Calculated properties

Mg3Ti3O8 (magnesium titanium oxide) (C2/m, #12)
functional: r2SCAN+U
maximum on-site magnetic moment: 0.62 Bohr magnetons
magnetization: 0.00 T
energy of the lowest non-ferromagnetic order relative to the ferromagnetic state: -9 meV per magnetic atom

MnZrO3 (Pnma)
functional: PBEsol+DMFT at 600 K
DMFT magnetic-ion character of the band-edge states (lesser of the two edge values, 0 if there is no gap or a broad band defines it): 4 %
site-averaged persistent magnetic moment μ_Mn in DMFT: 4.85 Bohr magnetons

Ba3Y2P4 (C2/m)
functional: r2SCAN
magnetization M: 0.00 Bohr magnetons per atom

TaMoMnFe3 (P63mc)
functional: r2SCAN
atomic volume: 13.2 Å³/atom

SrTiO (strontium titanium oxide) (P2/c, #13)
functional: r2SCAN
maximum on-site magnetic moment: 0.77 Bohr magnetons

Fe3B4 (iron boride) (Immm, #71), (101) surface
functional: r2SCAN
surface formation energy: 2.00 J/m^2

Cs-Ag-Au-Bi compound Cs3Ag2AuBi2 (C2/m, #12)
functional: HSEsol
computed E_gap: 1.52 eV

Zn2AuInO4 (zinc gold indium oxide) (P6_3/mmc, #194)
functional: HSE06
computed smallest direct gap: 2.35 eV
computed fundamental gap including spin–orbit effects: 1.14 eV